First-principles data

* Ag2Br4NaRb [I222, orthorhombic]: r2SCAN r²SCAN energy gap without spin-orbit interaction 1.86 eV
* CdCl6KPu [P-31c, trigonal]: r2SCAN+U dNN(Cd–Cl) 2.65 Å, dNN(Pu–Cl) 2.74 Å, dNN(K–Cl) 3.15 Å